DFT results

Q: What does DFT-r2SCAN give for PdAuTeO6 (C2/c) (at 600 K)?
A: The lattice thermal conductivity is 5.1 W/mK, the isotope-pure lattice thermal conductivity (LTC) is 5.2 W/mK, the polycrystalline lattice thermal conductivity (100 nm grain size) is 3.8 W/mK, the thermal diffusivity α (lattice only) is 1.7 mm²/s, the CV is 3.05 MJ/(m³ K) and the Cv-weighted anharmonic phonon linewidth as % of frequency is 2.0.